Simulation summary

tetragonal ScZnGa5 (P4/mmm, tetragonal) by r²SCAN => density 6.172 g/cm³, mean distance to the nearest neighbour 2.661 Å, lattice constant a 4.351 Å, lattice constant c 6.522 Å, mean distance from the Sc site to its 14 nearest neighbours 2.990 Å
cubic TaGe (Fm-3m, cubic) by r²SCAN => density 11.79 g/cm³, mean distance to the nearest neighbour 2.614 Å, lattice constant a 5.228 Å, mean distance from the Ge site to its 6 nearest neighbours 2.614 Å
CdCuTeF (P4/nmm) by r²SCAN => density 7.368 g/cm³, mean distance to the nearest neighbour 2.514 Å, lattice constant a 3.966 Å, lattice constant c 9.243 Å, mean distance from the Cd site to its 4 nearest neighbours 2.374 Å
tetragonal CaPdGa2Pb (I4mm, tetragonal) by PBEsol => density 7.577 g/cm³, mean distance to the nearest neighbour 2.699 Å, lattice constant a 4.194 Å, lattice constant c 12.29 Å, mean distance from the Pb site to its 5 nearest neighbours 2.868 Å
orthorhombic Cs2Na2PoTe (Imma, orthorhombic) by HSE06 => density 4.265 g/cm³, mean distance to the nearest neighbour 3.455 Å, lattice constant a 7.618 Å, lattice constant b 7.623 Å, lattice constant c 17.39 Å, mean distance from Po to its 4 nearest neighbours 3.245 Å
tetragonal LaScSi (P4/nmm, tetragonal) by r²SCAN => density 4.626 g/cm³, mean distance to the nearest neighbour 2.973 Å, lattice constant a 4.367 Å, lattice constant c 7.977 Å, mean distance from the Sc site to its 8 nearest neighbours 2.961 Å
BaPdTe (P-6m2) by PBEsol => density 7.289 g/cm³, mean distance to the nearest neighbour 2.958 Å, lattice constant a 4.647 Å, lattice constant c 4.524 Å, mean distance from the Ba site to its 12 nearest neighbours 3.509 Å
monoclinic ordered PtGeTe0.5S0.5 (P2_1, monoclinic) by r²SCAN => density 10.07 g/cm³, mean distance to the nearest neighbour 2.467 Å, lattice constant a 6.114 Å, lattice constant b 6.126 Å, lattice constant c 6.119 Å, β of the conventional cell 91.49 °
orthorhombic CaNiOS (Cmc2_1, orthorhombic) by r²SCAN => density 3.893 g/cm³, mean distance to the nearest neighbour 2.050 Å, lattice constant a 3.695 Å, lattice constant b 6.419 Å, lattice constant c 10.56 Å, mean distance from the Ni site to its first shell of neighbours 1.883 Å
monoclinic Zr3Ir6FeCo2 (C2/m, monoclinic) by PBEsol (remark: not the ground state) => density 15.31 g/cm³, mean distance to the nearest neighbour 2.712 Å, lattice constant a 9.425 Å, lattice constant b 5.498 Å, lattice constant c 6.700 Å, β of the conventional cell 90.94 °
PbCdSn2Te3Se (Pmmm) by r²SCAN => density 6.901 g/cm³, mean distance to the nearest neighbour 3.034 Å, lattice constant a 4.373 Å, lattice constant b 6.363 Å, lattice constant c 8.811 Å, mean distance from Se to its 6 nearest neighbours 3.055 Å
ZnGeO3 (C2/c) by r²SCAN => density 5.525 g/cm³, mean distance to the nearest neighbour 1.799 Å, lattice constant a 9.752 Å, lattice constant b 9.072 Å, lattice constant c 5.187 Å, β of the conventional cell 103.0 °
orthorhombic silicon ditelluride (Ibam, orthorhombic) by r2SCAN+D3(BJ) => density 4.518 g/cm³, mean distance to the nearest neighbour 2.522 Å, lattice constant a 6.775 Å, lattice constant b 9.553 Å, lattice constant c 6.435 Å, mean distance from Te to its 2 nearest neighbours 2.522 Å; vs experiment: SiTe2 (CdI2 type, P-3m1): density 4.39 g/cm³ (pycnometry)
rhombohedral Pb3Si5Ge8 (R3m, rhombohedral) by r²SCAN => density 5.599 g/cm³, mean distance to the nearest neighbour 2.456 Å, lattice constant a 4.108 Å, lattice constant c 81.78 Å, mean distance from the Pb site to its 4 nearest neighbours 2.657 Å
orthorhombic ZrCo2Ge (Immm, orthorhombic) by r²SCAN => density 8.509 g/cm³, mean distance to the nearest neighbour 2.612 Å, mean distance from Zr to its 8 nearest neighbours 2.614 Å
orthorhombic Cd3Se2Te (Imm2, orthorhombic) by r²SCAN => density 5.585 g/cm³, mean distance to the nearest neighbour 2.685 Å, lattice constant a 4.443 Å, lattice constant b 13.32 Å, lattice constant c 6.258 Å, mean distance from the Cd site to its 4 nearest neighbours 2.719 Å